Calculated properties

Crystal; System; Method; Remark; Work function of the bare surface [eV]
adsorbate-free Al(111) surface; ordered monolayer of the phosphonic acid C6H6F9O3P (R-PO(OH)2 → RPO3H* + ½ H2, R = 1H,1H,2H,2H-perfluorohexyl), packing density 2.42 molecules/nm², 1 per supercell; r²SCAN+rVV10 on rev-vdW-DF2 geometries; not checked against measurements; 4.16